DFT results

With DFT (PBEsol), we obtain for La3ZnN [P4/mmm] an elastic modulus C33 of 103.8 GPa, an elastic modulus C44 of 37.43 GPa, an intraband plasma frequency ω_p (isotropic average) of 4.405 eV, a Drude ħω_p (ab-plane component) of 4.790 eV, a c-axis unscreened plasma energy of 3.510 eV and a mean ρ_0 × λ over crystal directions of 12.21 10⁻¹⁶ Ω m².